SiSe2 (C2)
functional: DFT (r2SCAN)
ΔH_f: -0.3 eV/atom
experiment: SiSe2 (phase not stated): formation enthalpy = -0.6136 eV/atom (single crystal, 298.15 K, fluorine combustion calorimetry)

orthorhombic CdSnO2 (Imma)
functional: PBE+D3(BJ)
ΔH_f: -1.0 eV/atom

trigonal SrCdSnH2 (P3m1)
functional: DFT-PBE
remark: doubtful: it includes the strain energy of another functional's geometry
ΔH_f: -0.3 eV/atom

orthorhombic tridymite (SiO2) (C2221)
functional: DFT-PBEsol
ΔH_f: -2.9 eV/atom
experiment: SiO2 (c II, P3121): formation enthalpy = -910.7 kJ/mol (298.15 K, crystalline form stable below 848 K)

tetragonal Zr2HfSiO8 (I-4)
functional: DFT-PBE
ΔH_f: -3.2 eV/atom

trigonal Tl2SnF6 (P-3m1)
functional: DFT-PBEsol
ΔH_f: -2.2 eV/atom

tetragonal Co6RuPtC2 (P4/mmm)
functional: DFT-PBEsol
ΔH_f: 0.2 eV/atom

hexagonal Na2Be3S4 (P-6m2)
functional: rSCAN
remark: doubtful: it includes the strain energy of another functional's geometry
ΔH_f: -1.1 eV/atom

orthorhombic In3GaAsSb3 (Pmm2)
functional: DFT (LDA)
remark: doubtful: it includes the strain energy of another functional's geometry
ΔH_f: -0.1 eV/atom

rhombohedral ScAl3O6 (R3)
functional: MACE-MPA-0+D3(BJ) (machine-learned potential)
ΔH_f: -3.3 eV/atom

In2PN (P3m1)
functional: MACE-MPA-0 (machine-learned potential)
ΔH_f: 0.0 eV/atom

HgSbSe2 (P3m1)
functional: AM05
ΔH_f: 0.0 eV/atom

monoclinic Ti3NbSi8 (Cm)
functional: DFT (r2SCAN)
ΔH_f: -0.5 eV/atom

Ag3Cu3Pb2 (Pmm2)
functional: PET-OMat-S (machine-learned potential)
ΔH_f: 0.2 eV/atom

monoclinic YSc5GaN7 (Cm)
functional: DFT (r2SCAN)
remark: doubtful: it includes the strain energy of another functional's geometry
ΔH_f: -1.8 eV/atom

trigonal ordered In0.75Ga0.25Te (P3m1)
functional: DFT (LDA)
remark: doubtful: it includes the strain energy of another functional's geometry
ΔH_f: -0.3 eV/atom

AlGaCdS4, sheet
functional: PET-OMAD-S (machine-learned potential)
ΔH_f: -0.7 eV/atom

monoclinic MoCrB8 (C2/m)
functional: DFT-PBEsol
ΔH_f: -0.3 eV/atom

rhombohedral Ni3Cu3In2 (R-3m)
functional: revPBE
remark: doubtful: it includes the strain energy of another functional's geometry
ΔH_f: 0.0 eV/atom

Pt2SSe3, sheet
functional: DFT-PBE
remark: doubtful: it includes the strain energy of another functional's geometry
ΔH_f: -0.4 eV/atom

rhombohedral ordered Zn0.5Hg0.5S (R3m)
functional: MACE-MPA-0 (machine-learned potential)
ΔH_f: -0.4 eV/atom

monoclinic RbFeTe2 (C2/c)
functional: DFT-PBE
ΔH_f: -0.5 eV/atom

WMnO4 (Cmmm)
functional: DFT-PBE
ΔH_f: -2.0 eV/atom
experiment: WMnO4 (P2/c): formation enthalpy = -315.52 kcal/mol (298 K, derived using literature thermochemical data, hydrogen reduction equilibrium)

tetragonal Ca2ZrSnO6 (P4/mmm)
functional: vdW-DF-cx
remark: doubtful: it includes the strain energy of another functional's geometry
ΔH_f: -2.8 eV/atom